At the r2SCAN+rVV10 level, tBuNH2 adsorbed on bare Mo(110) (coverage 0.89 per nm², intact) shows a shortest bond from adsorbate N to surface Mo of 2.32 Å, a largest adsorption-induced change in C-N bond length of 0.028 Å and a largest adsorption-induced change in C-H bond length of 0.012 Å.